With PBEsol ΔSCF on HSE06 geometries, we obtain for a Si atom (bonded to 1 H at 1.72 Å and 4 Si at 2.33 to 2.52 Å; bonded to the added H; 7.4 Å into the Si from the Si/SiO2 interface at the channel's upper face) at interstitial H (charge -1; 7.4 Å into the Si from the Si/SiO2 interface at the channel's lower face) in a stack of Hf₀.₅Zr₀.₅O₂/SiO₂/Si(001) (remark: atoms' shifts narrowly missed their lab check; one small model of the interface; the frozen core made Si's shifts 12% too large in test molecules) a silicon 2p core-electron binding energy relative to its average inside the Si with the defect absent of -0.38 eV, an initial-state contribution to the Si 2p core-level shift relative to the mean line position inside the defect-free Si of -0.39 eV and a final-state contribution to the Si 2p core-level shift relative to the mean line inside defect-free Si of 0.01 eV.

Calculations on a Si atom (bonded to 1 H at 1.51 Å and 3 N at 1.68 to 1.78 Å; 2.3 Å from the defect's centre; 2.1 Å into the amorphous Si3N4 from the interface at the metal face (0001) of Al0.25Ga0.75N) at interstitial H (charge +1; 1.8 Å into the amorphous Si3N4 from the interface at the metal face (0001) of Al0.25Ga0.75N) in a stack of slab of Al₀.₂₅Ga₀.₇₅N with Si₃N₄-covered polar faces with HSE06 ΔSCF (remark: atoms' shifts narrowly missed their lab check; one small model of the interface; includes a wider rearrangement of the stack; a bond of the stack has broken; the frozen core made Si's shifts 12% too large in test molecules) yield a silicon 2p binding energy minus its average over the interior of the amorphous Si₃N₄ lacking the defect of -0.81 eV.

With r²SCAN ΔSCF on HSE06 geometries, we obtain for a Si atom (bonded to 4 O at 1.61 to 1.62 Å; 3.6 Å from the defect's centre; 3.3 Å into the amorphous SiO2 from the other interface) at interstitial C (charge 0; 4.7 Å into the amorphous SiO2 from the interface) in a stack of SiO₂ on (11-20)-oriented SiC (4H polytype) (remark: atoms' shifts narrowly missed their lab check; one small model of the interface; the frozen core made Si's shifts 12% too large in test molecules; includes this model's interface dipole) a Si 2p binding energy shift with respect to the average in the interior of defect-free 4H-SiC of 2.55 eV.

Calculations on a Si atom (bonded to 4 Si at 2.35 to 2.37 Å; 4.1 Å from the defect's centre; 8.6 Å into the Si from the interface) at interstitial H (charge +1; 7.8 Å into the Si from the interface) in a stack of Al₂O₃-on-silicon system with (001) substrate orientation with PBEsol ΔSCF on HSE06 geometries (remark: atoms' shifts narrowly missed their lab check; one small model of the interface; the frozen core made Si's shifts 12% too large in test molecules) yield a silicon 2p core-electron binding energy relative to its average inside the Si with the defect absent of 0.35 eV, an initial-state contribution to the Si 2p core-level shift relative to the mean line position inside the defect-free Si of 0.36 eV and a final-state contribution to the Si 2p core-level shift relative to the mean line inside defect-free Si of -0.01 eV.

Calculations on a Si atom (bonded to 1 O at 1.61 Å and 3 Si at 2.33 Å; bonded to the added O; 6.4 Å into the Si from the interface) at interstitial O (charge 0; 7.9 Å into the Si from the interface) in a stack of SiO2 on Si(110) with HSE06 ΔSCF (remark: atoms' shifts narrowly missed their lab check; one small model of the interface; the frozen core made Si's shifts 12% too large in test molecules) yield a silicon 2p core-electron binding energy relative to its average inside the Si with the defect absent of 0.59 eV.

With r²SCAN ΔSCF on HSE06 geometries, we obtain for a Si atom (bonded to 3 Si at 2.35 Å and 1 Ge at 2.39 Å; 2.4 Å from the defect's centre; 7.6 Å into the Si0.75Ge0.25 from the other interface) at interstitial H (charge -1; 7.8 Å into the Si0.75Ge0.25 from the interface) in a stack of pseudomorphic Si₀.₇₅Ge₀.₂₅ layer on the Si(001) substrate (remark: atoms' shifts narrowly missed their lab check; one small model of the interface; the frozen core made Si's shifts 12% too large in test molecules) an EB(Si 2p) − ⟨EB⟩(Si 2p inside defect-free Si₀.₇₅Ge₀.₂₅) of -0.32 eV.

With HSE06 ΔSCF, we obtain for a Si atom (bonded to 4 O at 1.58 to 1.69 Å; 2.7 Å from the defect's centre; 1.0 Å into the amorphous SiO2 from the interface) at an O vacancy with added H (charge +1; 0.4 Å into the orthorhombic Hf0.5Zr0.5O2 from the interface) in a stack of orthorhombic Hf₀.₅Zr₀.₅O₂(100) film on an amorphous SiO₂ substrate (remark: atoms' shifts narrowly missed their lab check; one small model of the interface; the alloy is an ordered stand-in; includes a wider rearrangement of the stack; the frozen core made Si's shifts 12% too large in test molecules) an EB(Si 2p, with defect) − EB(Si 2p, same atom without defect) of 0.57 eV.

Calculations on a defect pair of a silicon-on-carbon antisite and a nitrogen dopant on a carbon site (Si_C–N_C) in 4H-silicon carbide (P6₃mc, No. 186) (4H polytype, charge -1, on the C site with 4 Si at 1.89 Å and the C site with 4 Si at 1.88 to 1.90 Å, atom: Si with 4 Si at 2.16 to 2.21 Å, part of the defect) with PBEsol ΔSCF on r²SCAN geometries (remark: such values missed their lab check; the frozen core may make Si's shifts 10 to 20% too large) yield a Si 2p core-level binding energy shift relative to the average over Si sites in the perfect crystal of -3.12 eV.

Calculations on a Si atom (bonded to 4 O at 1.60 to 1.73 Å; 2.3 Å from the defect's centre; 1.1 Å into the amorphous SiO2 from the Si/SiO2 interface at the channel's lower face) at interstitial H (charge +1; 1.5 Å into the amorphous SiO2 from the Si/SiO2 interface at the channel's lower face) in a stack of HfO₂/SiO₂/Si(110) with PBEsol ΔSCF on HSE06 geometries (remark: atoms' shifts narrowly missed their lab check; one small model of the interface; the frozen core made Si's shifts 12% too large in test molecules; includes this model's interface dipole) yield a silicon 2p core-electron binding energy relative to its average inside the Si with the defect absent of 3.99 eV, an initial-state contribution to the Si 2p core-level shift relative to the mean line position inside the defect-free Si of 2.35 eV and a final-state contribution to the Si 2p core-level shift relative to the mean line inside defect-free Si of 1.64 eV.

Calculations on a Si atom (bonded to 4 O at 1.61 to 1.63 Å; 2.3 Å from the defect's centre; 4.2 Å into the amorphous SiO2 from the interface) at an O vacancy (charge +2; 6.2 Å into the amorphous SiO2 from the interface) in a stack of interface model of monoclinic HfO₂(001) on a-SiO₂ with PBEsol ΔSCF on HSE06 geometries (remark: atoms' shifts narrowly missed their lab check; one small model of the interface; includes a wider rearrangement of the stack; not converged with the cell's size; the frozen core made Si's shifts 12% too large in test molecules) yield an EB(Si 2p, with defect) − EB(Si 2p, same atom without defect) of 0.54 eV, a Si 2p chemical shift due to initial-state effects, relative to the same atom in the defect-free system of 0.61 eV and a Si 2p ΔBE, final-state part (with defect minus without, same atom) of -0.07 eV.

Calculations on a Si atom (bonded to 2 O at 1.63 Å, 1 N at 1.71 Å and 1 S at 2.10 Å; bonded to the added S; 2.7 Å into the amorphous Si4O5N2 from the interface) at an N dangling bond (backed by two Si) with S in place of the N (charge 0; 4.0 Å into the amorphous Si4O5N2 from the interface) in a stack of Si₄O₅N₂-on-silicon system with (001) substrate orientation with PBEsol ΔSCF on HSE06 geometries (remark: atoms' shifts narrowly missed their lab check; one small model of the interface; the frozen core made Si's shifts 12% too large in test molecules) yield an EB(Si 2p, with defect) − EB(Si 2p, same atom without defect) of 0.02 eV, a Si 2p chemical shift due to initial-state effects, relative to the same atom in the defect-free system of 0.23 eV and a Si 2p ΔBE, final-state part (with defect minus without, same atom) of -0.21 eV.

Calculations on a Si atom (bonded to 3 O at 1.62 to 1.65 Å and 1 Ga at 2.49 Å; 2.9 Å from the defect's centre; 1.7 Å into the amorphous SiO2 from the interface at the Ga face (0001) of GaN) at an O vacancy with added H (charge -1; 0.9 Å into the amorphous SiO2 from the interface at the Ga face (0001) of GaN) in a stack of slab of GaN with SiO₂-covered polar faces with HSE06 ΔSCF (remark: atoms' shifts narrowly missed their lab check; one small model of the interface; atoms move off their sites; the frozen core made Si's shifts 12% too large in test molecules) yield a silicon 2p binding energy minus its average over the interior of the amorphous SiO₂ lacking the defect of -2.05 eV.